DFT results

formula, symmetry, system, functional, ΔE_sub [eV]
FNa₃Te, R3̄m, "antimony substituting for tellurium, 1 in every 7 substituted", SevenNet-0+D3(BJ) (machine-learned potential), 1.56
Y5Si3, P63/mcm, "Cd substituting for Si, 1 in 18", PET-MAD-S 1.6 (machine-learned potential), 1.69